Computed values

With r²SCAN, we obtain for an extra Ca atom in amorphous InGaZnO4 (charge +2, mean over cells' lowest sites) (remark: this method missed its lab check; a learned potential made the glass) a d_min(Ca–X), X = any neighbouring atom of 2.25 Å.
With r²SCAN, we obtain for interstitially incorporated Ca in H-containing amorphous SiBCN (8% H) (charge +2, mean over cells' lowest sites) (remark: this method missed its lab check; the glass is a bond-switching model; the guest binds to a flaw of the glass in some cells) a d_min(Ca–X), X = any neighbouring atom of 2.33 Å.
With r²SCAN, we obtain for amorphous Al₂O₃ with one added Ca atom (charge +2, mean over cells' lowest sites) (remark: this method missed its lab check; a learned potential made the glass) a d_min(Ca–X), X = any neighbouring atom of 2.24 Å.